Compound & Case & Theory & Remark & Result \\
\hline
amorphous SiO2 surface bearing 4.1 OH per square nanometer & etch step (*O)2Si(OH)2 + H2O(g) → (*O)Si(OH)3 + *OH (H2O breaking the Si-O back bond, with a neighbouring group of the surface as the proton's relay; once the site has reacted with 1 H2O), at the Si that starts bonded to O at 1.61, O at 1.63, O at 1.63 and O at 1.63 Å, whose 1.63 Å bond breaks, 1.45 nm² cell & r2SCAN+rVV10 & one patch of a glass that a learned potential made; one site of one small amorphous model; the surface is metastable, as it has a lower form & highest occupied level of the slab (before the step, relative to vacuum) -8.05 eV; lowest unoccupied level of the slab (before the step, relative to vacuum) -1.75 eV; change in the cell's outward dipole (at the transition state, from the surface before the step) -0.06 e Å \\
Cl-terminated Si(100)-(2×1) (one Cl per dimer atom) & etch step (*Si)2(*SiCl)SiCl + NH3(g) → (*Si)2(*SiCl)Si(NH2) + HCl(g) (NH3 replacing Cl), 1.18 nm² cell & r2SCAN+rVV10 & its k-points omit Γ, so the gap may be too wide & highest occupied level of the slab (before the step, relative to vacuum) -6.21 eV; lowest unoccupied level of the slab (before the step, relative to vacuum) -4.71 eV; highest occupied level of the slab (after the step, with any gaseous product gone, relative to vacuum) -5.94 eV; lowest unoccupied level of the slab (after the step, with any gaseous product gone, relative to vacuum) -4.43 eV \\
GaN(10-10) surface with one NH2 bonded to each topmost Ga atom and one H to each topmost N atom & reaction N-GaMe2* + NH2 → N-GaMe(CH2)* + NH3 (hydrogen abstraction by a radical; following N-H* + GaMe3 → N-GaMe2* + CH4; the grafted Ga is bonded to one N and one NH2 of the surface), 0.99 nm² cell & r2SCAN+rVV10 & - & highest occupied level of the slab (before the step, relative to vacuum) -5.17 eV; lowest unoccupied level of the slab (before the step, relative to vacuum) -2.61 eV; change in the cell's outward dipole (at the transition state, from the surface before the step) 0.11 e Å \\
β-Si3N4(0001) with 6.0 NH2 and 6.0 NH per nm² & etch step (*N)2(*NH)Si(OH) + HF(g) + H2O(g) → (*N)2SiF(OH)···*NH2 + H2O(g) (HF adding across the Si-N back bond (to *NH), with H2O as the proton's relay), 1.50 nm² cell & r2SCAN+rVV10 & - & highest occupied level of the slab (before the step, relative to vacuum) -4.49 eV; lowest unoccupied level of the slab (before the step, relative to vacuum) -0.58 eV; highest occupied level of the slab (after the step, with any gaseous product gone, relative to vacuum) -4.63 eV; lowest unoccupied level of the slab (after the step, with any gaseous product gone, relative to vacuum) -0.76 eV \\
H-covered Ge(111) with one adatom bound to each topmost Ge & etch step (*Ge)3GeH + HBr(g) → (*Ge)2GeHBr + *GeH (HBr breaking the Ge-Ge back bond), 1.25 nm² cell & r2SCAN+rVV10 & its k-points omit Γ, so the gap may be too wide & highest occupied level of the slab (before the step, relative to vacuum) -4.69 eV; lowest unoccupied level of the slab (before the step, relative to vacuum) -3.21 eV \\
OH-terminated 4H-SiC(0001) (one OH per surface Si atom) & etch step (*C)3Si(OH) + HF(g) → (*C)2SiF(OH) + *CH (HF breaking the Si-C back bond), 0.98 nm² cell & r2SCAN+rVV10 & on the hexagonally stacked one of this polytype's two terraces & highest occupied level of the slab (before the step, relative to vacuum) -5.79 eV; lowest unoccupied level of the slab (before the step, relative to vacuum) -3.01 eV; change in the cell's outward dipole (at the transition state, from the surface before the step) -0.03 e Å \\
initially clean monoclinic HfO2(-111) with 3.1 HBr per nm² adsorbed & 1.31 nm² cell & r2SCAN+rVV10 & a rebuilt layer, which a real surface needn't reach & highest occupied level of the slab (relative to vacuum) -7.13 eV; lowest unoccupied level of the slab (relative to vacuum) -2.82 eV \\
monoclinic ZrO2(-111), hydroxylated (4.5 bridging OH per nm²) & full inhibitor layer of ethanol (bound by EtOH + OH* → C2H5O* + H2O), 1.33 nm² cell, 4.5 molecules per nm² & r2SCAN+rVV10 & - & highest occupied level of the slab (relative to vacuum) -5.67 eV; lowest unoccupied level of the slab (relative to vacuum) -1.65 eV \\
fluorinated β-Ga2O3(010), with 2.9 terminal F and 8.7 bridging F per nm² & etch step *GaF3 + HF(g) → *GaF3-F + H (on 1 O) (HF splitting its H-F bond), 1.37 nm² cell & r2SCAN+rVV10 & the surface is metastable, as it has a lower form & highest occupied level of the slab (before the step, relative to vacuum) -8.95 eV; lowest unoccupied level of the slab (before the step, relative to vacuum) -5.68 eV; change in the cell's outward dipole (at the transition state, from the surface before the step) -0.20 e Å \\
single-layer MoS2 after substitution of 2 O for each of 2.9 S atoms per nm² & 1.40 nm² cell & r2SCAN+rVV10 & a rebuilt layer, which a real surface needn't reach; this coverage is unstable against its neighbours, or a lower structure was missed & highest occupied level of the slab (relative to vacuum) -5.90 eV; lowest unoccupied level of the slab (relative to vacuum) -5.63 eV \\
amorphous Al2O3 with a surface F coverage of 7.2 nm⁻² & etch step *AlF2 + *O + HF(g) + H2O(g) → *AlF2-F + *O-H + H2O(g) (HF splitting its H-F bond over AlF2 and O, with H2O as the proton's relay), at a site with one Al that starts bonded to F at 1.65, F at 1.72, O at 1.79 and O at 1.82 Å, 1.11 nm² cell & r2SCAN+rVV10 & one patch of a glass that a learned potential made; one site of one small amorphous model; the surface is metastable, as it has a lower form & highest occupied level of the slab (before the step, relative to vacuum) -8.38 eV; lowest unoccupied level of the slab (before the step, relative to vacuum) -3.91 eV \\
amorphous Ta2O5 surface bearing 4.7 OH per square nanometer & etch step *Ta + *OH + HF(g) → *Ta-F + H2O(g) (HF turning OH into H2O), at a site with one Ta that starts bonded to O at 1.88, O at 1.93, O at 1.98, O at 2.01, O at 2.02 and O at 2.14 Å, 1.27 nm² cell & r2SCAN+rVV10 & one patch of a glass that a learned potential made; the surface is metastable, as it has a lower form & highest occupied level of the slab (before the step, relative to vacuum) -6.64 eV; lowest unoccupied level of the slab (before the step, relative to vacuum) -2.91 eV; highest occupied level of the slab (after the step, with any gaseous product gone, relative to vacuum) -6.95 eV; lowest unoccupied level of the slab (after the step, with any gaseous product gone, relative to vacuum) -3.27 eV \\
clean AlN(11-20) & reaction AlCH3(g) → AlCH3* (adsorption of a growth species), 1.07 nm² cell & r2SCAN+rVV10 & its k-points omit Γ, so the gap may be too wide & highest occupied level of the slab (before adsorption, relative to vacuum) -6.05 eV; lowest unoccupied level of the slab (before adsorption, relative to vacuum) -2.03 eV; highest occupied level of the slab (with the molecule adsorbed, relative to vacuum) -4.94 eV; lowest unoccupied level of the slab (with the molecule adsorbed, relative to vacuum) -2.21 eV \\